crystal & case & theory & remark & Si Bader charge (ground state) [e] & Q$_{Bader}$ of Si (final state, incl. core-hole charge) [e] \\
\hline
H-covered Si(100)-p(2×1) with all dimers doubly occupied (one H per dimer Si) & surface Si atom (bonded to 3 Si, and to Ni of the adsorbate; 0.1 Å below the adsorbate-free surface's top heavy atom) beside the adsorbed product of the step Si-H* + Ni(acac)2 → Si-Ni(acac)* + Hacac, 0.85 nm⁻² coverage & r2SCAN on r2SCAN+rVV10 geometries & the product may have lower forms & 0.36 & -0.98 \\